DFT results

Within RPBE//r²SCAN+rVV10, the ligand transfer Cl* + Hacac → acac* + HCl, which hands acac to a top Mg atom (originally bonded to 5 Cl) on MgCl2(10-14) (1.56 nm² cell) (remark: not checked against measurements) is found to have a ΔE_ads before reaction (negative if bound) of -0.31 eV, an energy of the separated products relative to the separated reactants of 0.35 eV and an E(adsorbed products) − E(separated reactants) of 0.67 eV.
Within HSE06-D3(BJ)//r²SCAN+rVV10, the reaction O-TaCl4* + AlMe3 → O-TaMeCl3* + AlMe2Cl (ligand swap with a co-reactant; following O-H* + TaCl5 → O-TaCl4* + HCl; the grafted Ta is bonded to one O and one OH of the surface) on α-cristobalite SiO₂(101) with 4.9 Q3 silanols (single Si-OH) per nm² (surface cell area 1.63 nm²) (remark: not checked against measurements) is found to have an adsorption energy of the reactant before it reacts (negative values mean binding) of -1.09 eV, a reaction energy with both reactants and products at infinite separation of -0.29 eV, a reaction energy ΔE, separated reactants → separated products, at the most favorable site found of -0.38 eV, a reaction energy excluding product desorption (separated reactants to adsorbed products) of -1.65 eV and a product desorption energy of 1.36 eV.
The etch step (*N)2(*NH)Si(OH) + HCOOH(g) → (*N)2Si(OCHO)(OH)···*NH2 (HCOOH adding across the Si-N back bond (to *NH)) on Si₃N₄(0001) (β phase) covered by NH₂ at 6.0 per nm² and NH at 6.0 per nm² (surface unit cell of 1.50 nm²) was studied in r²SCAN+rVV10 (remark: not checked against measurements), where its ΔE_ads before reaction (negative if bound) equals -0.77 eV.
Within rev-vdW-DF2//r²SCAN+rVV10, the reaction BH3(g) → BH2* + H* (dissociative adsorption) at two bonded surface atoms (bare Ge and bare Ge) on otherwise H-terminated Si(110) (surface cell area 1.25 nm²) (remark: not checked against measurements) is found to have an adsorption energy of the reactant before it reacts (negative values mean binding) of -1.06 eV and an energy of the product relative to the separated reactants of -1.24 eV.
The reaction Ge2H6(g) + Cl* → GeH3* + GeH3Cl(g) (exchange with a surface group; the two bonds swap partners) at a surface Si atom on (110) face of silicon capped with chlorine atoms (surface cell area 1.25 nm²) was studied in rev-vdW-DF2//r²SCAN+rVV10 (remark: not checked against measurements; includes the strain of a crowded layer), where its adsorption energy of the reactant before it reacts (negative values mean binding) equals -0.25 eV and its reaction energy with both reactants and products at infinite separation equals 0.13 eV.
Within HSE06-D3(BJ)//r²SCAN+rVV10 with a CCSD(T) cluster correction, the etch step (*Ge)GeCl3 + H(g) → *Ge• + GeHCl3(g) (H• breaking the last Ge-Ge back bond; once the site has reacted with 2 Cl2) on (2×1) Ge(100) with Cl on every dimer atom, one each (surface unit cell of 1.28 nm²) (remark: not checked against measurements; includes the strain of a crowded layer) is found to have a ΔE_ads before reaction (negative if bound) of -0.01 eV.
The ligand transfer F* + Al(CH3)3 → CH3* + AlF(CH3)2, which hands CH3 to a top Zn atom (originally bonded to 4 F and 1 O; already with 1 CH3 in place of as many F; already 4.5 Å from its original site) on fluorinated wurtzite ZnO (101̄0) surface with an F coverage of 11.9 nm⁻² (surface unit cell of 1.34 nm²) was studied in RPBE//r²SCAN+rVV10 (remark: not checked against measurements; the surface is metastable, as it has a lower form), where its ΔE_ads before reaction (negative if bound) equals -0.95 eV, its energy of the separated products relative to the separated reactants equals -0.28 eV, its E(adsorbed products) − E(separated reactants) equals -0.16 eV and its E_des of the gaseous product equals -0.12 eV.
Within ωB97M-V//r²SCAN+rVV10, the reaction SiH2Cl2(g) → SiH2Cl* + Cl* (dissociative adsorption; SiH2Cl goes to the C atom and Cl to the Si atom) at an atom of a step's edge and a top atom bonded to it (bare C and bare Si) on otherwise H-terminated 4H-SiC(0001) with bilayer steps (surface cell area 2.62 nm²) (remark: not checked against measurements) is found to have an adsorption energy of the reactant before it reacts (negative values mean binding) of -0.47 eV and an energy of the product relative to the separated reactants of -2.99 eV.
Within rev-vdW-DF2//r²SCAN+rVV10, the reaction HfCl4 → HfCl3* + Cl* (dissociative adsorption) on bare rutile SnO2(110) (surface cell area 1.29 nm²) (remark: not checked against measurements; sensitive to the slab's thickness) is found to have an adsorption energy of the reactant before it reacts (negative values mean binding) of -2.66 eV and an energy of the product relative to the separated reactants of -3.48 eV.
Within HSE06-D3(BJ)//r²SCAN+rVV10, the reaction O-H* + HfBr4 → O-HfBr3* + HBr (first ligand exchange) on hydroxylated monoclinic HfO2(-111), with 2.3 terminal OH and 2.3 bridging OH per nm² (1.31 nm² cell) (remark: not checked against measurements) is found to have an adsorption energy of the reactant before it reacts (negative values mean binding) of -3.19 eV.
Within HSE06-D3(BJ)//r²SCAN+rVV10, the etch step CHF3(g) → CF2 (near the surface, with no covalent bond to it) + F (on 1 Al) + H (on 1 O) (CHF3 breaking its C-F bond) on unmodified α-Al₂O₃(0001) surface (surface unit cell of 1.37 nm²) (remark: not checked against measurements) is found to have a ΔE_ads before reaction (negative if bound) of -0.73 eV and an E(product) − E(separated reactants) of -0.12 eV.